Calculated properties

Task: estimate the r2SCAN result for tetragonal FePt2 intermetallic (I4/mmm).
Answer: field gradient Vzz (Pt) 7.36 ×10²¹ V/m² and field gradient's asymmetry (Pt) 0.00

Task: estimate the r2SCAN result for orthorhombic Sr3MgZn3 intermetallic (Cmcm).
Answer: field gradient Vzz (Mg) 1.19 ×10²¹ V/m², field gradient's asymmetry (Mg) 0.38, quadrupole coupling size (Mg) 5.71 MHz and highest NQR line (Mg) 1.67 MHz